{"compound": "Co4MnNi2", "space_group": "Cm", "method": "DFT-PBEsol", "lattice constant a [Å]": 4.221, "lattice constant b [Å]": 2.436, "lattice constant c [Å]": 14.07, "density [g/cm³]": 9.411, "mean distance to the nearest neighbour [Å]": 2.426, "mean distance from Mn to its 12 nearest neighbours [Å]": 2.431}
{"compound": "MgNi2O4", "space_group": "I41/amd", "system": "gallium incorporated on the magnesium sublattice (GaMg), 1 of 4 replaced", "method": "DFT-r2SCAN", "lattice constant a [Å]": 5.633, "lattice constant c [Å]": 8.717, "mean distance from the doped site to its 4 nearest neighbours [Å]": 1.869, "change in volume per atom [%]": -0.148}
{"compound": "TaCo2Al", "space_group": "Fm-3m", "system": "Cr substituting for Al, 1 in 8", "method": "DFT-r2SCAN", "lattice constant a [Å]": 5.923, "mean distance from the doped site to its 8 nearest neighbours [Å]": 2.570, "change in volume per atom [%]": 0.123}
{"compound": "AgAt", "space_group": "F-43m", "method": "DFT-r2SCAN", "lattice constant a [Å]": 6.761}
{"compound": "ScCoGe", "space_group": "P-62m", "method": "DFT-PBEsol", "lattice constant a [Å]": 6.365, "lattice constant c [Å]": 3.777, "density [g/cm³]": 6.636, "mean distance to the nearest neighbour [Å]": 2.518, "shortest distance between two atoms [Å]": 2.409}
{"compound": "HgZn3O4", "space_group": "Pmn21", "system": "F substituting for O (site 2 of 3), 1 in 16", "method": "DFT-r2SCAN", "lattice constant a [Å]": 6.723, "lattice constant b [Å]": 5.793, "lattice constant c [Å]": 5.438, "mean distance from the doped site to its 3 nearest neighbours [Å]": 2.133, "change in volume per atom [%]": 1.459}
{"compound": "BrCsI2", "space_group": "Pnma", "method": "DFT-r2SCAN", "lattice constant a [Å]": 10.98, "lattice constant b [Å]": 6.722, "lattice constant c [Å]": 9.861}
{"compound": "K4NbO12Ta3", "space_group": "R-3m", "system": "strontium incorporated on the potassium sublattice (SrK) (site 1 of 2), 1 of 8 replaced", "method": "DFT-r2SCAN", "lattice constant a [Å]": 5.653, "lattice constant c [Å]": 27.70, "mean distance from the doped site to its 12 nearest neighbours [Å]": 2.797, "change in volume per atom [%]": 0.453}
{"compound": "BiGeLa4Te2", "space_group": "P2/m", "method": "DFT-r2SCAN", "lattice constant a [Å]": 7.968, "lattice constant b [Å]": 4.579, "lattice constant c [Å]": 7.982}
{"compound": "Hf2CSe", "space_group": "R3m", "method": "DFT-r2SCAN", "lattice constant a [Å]": 3.415, "lattice constant c [Å]": 18.80}
{"compound": "FeMnNi6", "space_group": "P4/mmm", "system": "palladium incorporated on the nickel sublattice (PdNi) (next to 2 Fe, 2 Mn and 8 Ni), 1 of 24 replaced", "method": "DFT-PBEsol", "lattice constant a [Å]": 3.517, "lattice constant c [Å]": 7.037, "mean distance from the doped site to its 12 nearest neighbours [Å]": 2.532, "change in volume per atom [%]": 1.472}
{"compound": "GaMg4Sn", "system": "(101)-oriented film, t_film ≈ 11 Å, surface ∥ parent {111}_cubic", "method": "DFT-PBEsol", "lattice constant a [Å]": 4.643, "lattice constant b [Å]": 8.116, "mean distance to the nearest neighbour [Å]": 2.786, "height between the outermost atoms [Å]": 9.143}
{"compound": "MoNb2W2", "space_group": "Fmm2", "method": "DFT-r2SCAN", "lattice constant a [Å]": 3.198, "lattice constant b [Å]": 4.541, "lattice constant c [Å]": 22.85, "density [g/cm³]": 13.00, "mean distance to the nearest neighbour [Å]": 2.738, "shortest distance between two atoms [Å]": 2.709}
{"compound": "As5Ga5InSb", "space_group": "Pm", "method": "DFT-r2SCAN", "lattice constant a [Å]": 7.132, "lattice constant b [Å]": 4.118, "lattice constant c [Å]": 10.08}
{"compound": "Al2Ba2Pt", "space_group": "R-3m", "method": "DFT-PBEsol", "lattice constant a [Å]": 4.295, "lattice constant c [Å]": 30.25, "density [g/cm³]": 5.397, "mean distance to the nearest neighbour [Å]": 2.882, "shortest distance between two atoms [Å]": 2.550}
{"compound": "Pt7Sb", "space_group": "Fm-3m", "method": "DFT-r2SCAN", "lattice constant a [Å]": 7.990}